Computed values

## zinc germanium nitride (ZnGeN2) (R3m), (11-20) surface plane, t_film = 9.6 Å
DFT-LDA results
remark: doubtful: it includes the strain energy of another functional's geometry
γ_surf: 1.43 J/m²